r²SCAN gives Ta3Zr2NbN3 (space group Cm) an enthalpy of formation of -1.18 eV atom⁻¹.
r²SCAN gives Ga3AlSr4Si4H4 (space group P3m1, no. 156) an enthalpy of formation of -0.52 eV atom⁻¹.
r²SCAN gives cotunnite (lead chloride) (space group Pnma, no. 62) an enthalpy of formation of -1.39 eV atom⁻¹. Experimentally, PbCl2 (Pnma) has a formation enthalpy of -85.9 kcal/mol (single crystal, 298 K, emf).
PBEsol predicts that HfZrTi2N4 (space group I4/mmm) has an enthalpy of formation of -1.91 eV atom⁻¹.
PBE+D3(BJ) gives In2SeS (space group P3m1, no. 156) an enthalpy of formation of -0.53 eV atom⁻¹.
LDA predicts that MoSTe (space group P63mc, no. 186) (remark: doubtful: it includes the strain energy of another functional's geometry) has an enthalpy of formation of -0.66 eV atom⁻¹.
revPBE gives SnGeSi6O16 (space group C2/m, no. 12) (remark: doubtful: it includes the strain energy of another functional's geometry) an enthalpy of formation of -2.08 eV atom⁻¹.
r2SCAN+D3(BJ) predicts that Mo3W2S3Se7 (space group Cm, no. 8) has an enthalpy of formation of -0.80 eV atom⁻¹.
vdW-DF-C09 gives Ta2YLaO8 (space group P2, no. 3) an enthalpy of formation of -3.63 eV atom⁻¹.
PBEsol gives Mg2ZnCd2O5 (space group Cm) an enthalpy of formation of -1.77 eV atom⁻¹.
LDA predicts that phi-In2Ag (space group I4/mcm, no. 140) (remark: doubtful: it includes the strain energy of another functional's geometry) has an enthalpy of formation of -0.01 eV atom⁻¹.
LDA gives CdHg3Te4 (space group Pm-3m) an enthalpy of formation of -0.13 eV atom⁻¹.
PET-OMat-S (machine-learned potential) gives CsHgSbSe2S (space group Cmc21) an enthalpy of formation of -0.51 eV atom⁻¹.
PET-OMat-S+D3(BJ) (machine-learned potential) gives Bi3Au2Ag2K8Sb (space group Cm, no. 8) an enthalpy of formation of -0.37 eV atom⁻¹.
RPBE gives SnCdSrH2 (space group P3m1, no. 156) an enthalpy of formation of -0.29 eV atom⁻¹.
SevenNet-0 (machine-learned potential) gives gold(I) chloride (space group I41/amd, no. 141) an enthalpy of formation of -0.28 eV atom⁻¹. In the lab, it shows a formation enthalpy of -0.182 eV/atom (298 K).
r²SCAN predicts that NiTiHf2Si4 (space group Pm, no. 6) has an enthalpy of formation of -0.55 eV atom⁻¹.
r²SCAN predicts that PbSn2Si (space group P21/m, no. 11) has an enthalpy of formation of 0.18 eV atom⁻¹.
LDA predicts that a nanosheet of germanium telluride (space group Ibam, no. 72) (1 layer) (remark: doubtful: it includes the strain energy of another functional's geometry) has an enthalpy of formation of 0.14 eV atom⁻¹.
TPSS gives GeBiSbTe4 (space group R3m, no. 160) (remark: doubtful: it includes the strain energy of another functional's geometry) an enthalpy of formation of -0.16 eV atom⁻¹.
PET-OMat-S (machine-learned potential) gives a nanosheet of WMo3Te8 an enthalpy of formation of -0.23 eV atom⁻¹.
PBEsol predicts that GeHf5N8 (space group Pm, no. 6) has an enthalpy of formation of -1.37 eV atom⁻¹.
PET-OMAD-S (machine-learned potential) gives WGeSi (space group C2/m, no. 12) an enthalpy of formation of -0.22 eV atom⁻¹.
r²SCAN gives lithium carbonate (space group C2/m, no. 12) an enthalpy of formation of -1.95 eV atom⁻¹. Experiment gives Li2CO3 (monoclinic, C2/c) a formation enthalpy of -1215.5 kJ/mol, or -2.0996 eV/atom (298 K).